{"compound": "vacuum-separated Hf0.5Zr0.5O2 (111) slab containing 5 cation planes and constructed from the non-centrosymmetric orthorhombic structure (space group Pca2_1)", "system": "polarization parallel to c, Hf and Zr on alternate planes, -1.5% in-plane biaxial strain, 1 × (OH⁻ added at the polarization's positive face, H⁺ added at its negative face) per 44 Å² cell", "method": "PBEsol on r2SCAN+rVV10 geometries", "remark": "not checked against measurements; the bare film is only metastable", "total-energy change per pair of compensating surface charges, relative to the bare film, with H2O consumed (negative if favored) [eV]": -2.333}
{"compound": "(111) surface of germanium with every outermost atom terminated by a single hydrogen atom", "system": "etch step (*Ge)Ge(OH)3 + HF(g) → *GeH + GeF(OH)3(g) (HF breaking the last Ge-Ge back bond), cell area 1.25 nm²", "method": "rev-vdW-DF2//r2SCAN+rVV10", "remark": "r2SCAN+rVV10 missed its lab check on barriers", "barrier height ΔE‡ above the adsorbed pre-reaction complex [eV]": 1.89, "transition state energy ETS referenced to the free reactants [eV]": 1.30, "activation energy of the reverse reaction starting from the adsorbed products [eV]": 1.32}
{"compound": "initially bare hexagonal La2O3(0001), after replacing 5.8 O per nm² by 2 F each", "system": "removal of one surface atom as LaF3(g), 1.20 nm² cell", "method": "HSE06//r2SCAN+rVV10", "remark": "not checked against measurements; a rebuilt layer, which a real surface needn't reach; an upper bound; the slab may be too thin", "energy cost of removal at the easiest site found, with any ligands abstracted from the surface [eV]": 6.35}
{"compound": "surface reaction CH3CH(CH3)OH_ads → CH3C(CH3)OH_ads + H_ads on Mo(110) with 2.9 × 10¹⁴ cm⁻² of preadsorbed (CH3)3CN", "system": "supercell area of 1.75 nm²", "method": "RPBE//rev-vdW-DF2", "remark": "the reactant is unbound in this method, so this means little", "activation energy from the adsorbed reactant [eV]": 1.80}